Calculated properties

According to ωB97X-D3(BJ), the gas-phase abstraction TaCl5 + SiCl3 → TaCl4 + SiCl4 has a length of the reacting Ta–Cl bond in the first reactant of 2.27 Å, a Ta–Cl Mayer bond order in the first reactant (reacting bond) of 1.22 and a Hirshfeld charge of Ta in the first reactant of 0.61 e.
According to ωB97X-D3(BJ), gaseous TaCl2(OEt) (name: dichloro(ethoxo)tantalum) has a Ta–Cl distance (center to ligand) of 2.278 Å, a d(Ta–O) of 1.821 Å, a Cl–Ta–Cl angle of 123 degrees, a smallest angle subtended at tantalum by its chlorine and oxygen neighbours of 118 degrees and a largest ∠Cl–Ta–O of 119 degrees.
At the ωB97X-D3(BJ) level, gaseous TaCl2(NMe2) (name: dichloro(dimethylamido)tantalum) (remark: a ground state's spin is unsure) shows a Ta–Cl distance (center to ligand) of 2.281 Å, a d(Ta–N) of 1.921 Å, a Cl–Ta–Cl angle of 125 degrees and a θ_Cl-Ta-N of 117 degrees.
According to ωB97X-D3(BJ), the gas-phase ligand exchange TaF5 + SiH2Cl2 → TaClF4 + SiH2ClF has a new Ta–Cl bond length in the first product of 2.27 Å, a MBO of the newly formed Ta–Cl bond in product 1 of 1.19, a Hirshfeld partial charge on the Ta atom of the first product of 0.93 e, a r(Si–F) for the bond formed in the second product of 1.59 Å, a Mayer bond order (MBO) of the newly formed Si–F bond in the second product of 1.11 and a Hirshfeld charge on Si in the second product of 0.44 e.